DFT results

Au2SnBi, (001) film, about 8 Å thick ({10-10} on the underlying hexagonal axes), with In for the outermost Bi; DFT-PBEsol; DOS within ~0.2 eV of EF: 0.461 states/eV per atom